Simulation summary

Calculations on SiMe3(NMe2) adsorbed on GaN(0001), with three Cl for every four top Ga atoms (coverage 0.95 per nm², intact) with r2SCAN+rVV10 (remark: the gap nearly closes, so it's sensitive to the cell and method; the slab has an unscreened polarization field) yield a closest nonbonded contact between adsorbate N and surface Cl of 3.21 angstrom.